First-principles data

Q: What does GGA-PBEsol give for MgCd3S2Se2 [Cm] (remark: without LO-TO splitting)?
A: The highest phonon wavenumber at q = 0 (without LO–TO splitting) is 313 cm^-1.

Task: estimate the PET-MAD-S 1.6+D3(BJ) (machine-learned potential) result for YSc2Al2N5 [C2/m] (remark: without LO-TO splitting).
Answer: highest phonon wavenumber at q = 0 (without LO–TO splitting) 697 cm^-1

Task: estimate the DFT-LDA result for GeSb2Se2Te2 [R-3m] (remark: without LO-TO splitting).
Answer: highest phonon wavenumber at q = 0 (without LO–TO splitting) 178 cm^-1

Task: estimate the PET-MAD-S 1.6 (machine-learned potential) result for W2MoGeSi5 [Fmm2] (remark: without LO-TO splitting).
Answer: highest phonon wavenumber at q = 0 (without LO–TO splitting) 425 cm^-1

Task: estimate the MACE-MPA-0+D3(BJ) (machine-learned potential) result for ordered BiSbS0.5Te2.5 [Pm] (remark: without LO-TO splitting).
Answer: highest phonon wavenumber at q = 0 (without LO–TO splitting) 210 cm^-1

Task: estimate the GGA-PBEsol result for NaAuPb [Fmmm] (remark: without LO-TO splitting).
Answer: highest phonon wavenumber at q = 0 (without LO–TO splitting) 164 cm^-1

Q: What does DFT-LDA give for IrSbS [Pmn21] (remark: without LO-TO splitting)?
A: The highest phonon wavenumber at q = 0 (without LO–TO splitting) is 367 cm^-1.

Task: estimate the GGA-PBEsol result for In3NPAs [Imm2] (remark: without LO-TO splitting).
Answer: highest phonon wavenumber at q = 0 (without LO–TO splitting) 398 cm^-1

Task: estimate the MACE-MPA-0 (machine-learned potential) result for Ti4NbRu5 [P4/m] (remark: without LO-TO splitting).
Answer: highest phonon wavenumber at q = 0 (without LO–TO splitting) 300 cm^-1

Q: What does GGA-PBE give for Ta2NbRu3 [P4/mmm] (remark: without LO-TO splitting)?
A: The highest phonon wavenumber at q = 0 (without LO–TO splitting) is 195 cm^-1.

Q: What does PET-OMat-S+D3(BJ) (machine-learned potential) give for a sheet of PtS2 [P-3m1] (3-layer slab) (remark: without LO-TO splitting)?
A: The highest phonon wavenumber at q = 0 (without LO–TO splitting) is 343 cm^-1.

Q: What does MACE-MPA-0+D3(BJ) (machine-learned potential) give for PbCdI4 [P2/m] (remark: without LO-TO splitting)?
A: The highest phonon wavenumber at q = 0 (without LO–TO splitting) is 120 cm^-1.